{"formula": "In2AgNi3", "sg": "No. 107", "xc": "DFT-PBEsol", "E_form [eV per atom]": 0.0}
{"formula": "cubic SrHfO3", "sg": "Pm-3m", "case": "-1.6% uniaxial strain along [110]", "xc": "DFT-PBE", "remark": "without LO-TO splitting", "highest optical phonon frequency at Γ [cm⁻¹]": 589}
{"formula": "Al2RuBiO6", "sg": "No. 146", "case": "at the lattice parameters of BiRuFe2O6", "xc": "DFT-r2SCAN", "density of states within about 0.2 eV of the Fermi energy [states/eV per atom]": 0.423, "spin polarization near E_F [%]": -100, "largest atomic spin magnetic moment [μ_B]": 0.823}
{"formula": "ordered W0.5Mo1.5N", "sg": "No. 12", "case": "biaxially strained by +2% in the (010) plane", "xc": "DFT-r2SCAN", "volume per atom [A^3/atom]": 12}
{"formula": "ordered Na0.5Li0.5Si", "sg": "No. 15", "xc": "HSE06@PBE", "calculated minimum direct band gap [eV]": 1.337}
{"formula": "AlScInLuO6", "sg": "No. 146", "xc": "DFT-r2SCAN", "electron band mass [m0]": 0.44}
{"formula": "inverse Heusler RuMn2Si", "xc": "DFT-PBEsol", "remark": "doubtful", "calculated band gap [eV]": 0.0}
{"formula": "MoTaS4", "case": "freestanding sheet, uniaxially strained in-plane by +1%, normal to a shortest lattice vector", "xc": "DFT-PBEsol", "work function [eV]": 6.0}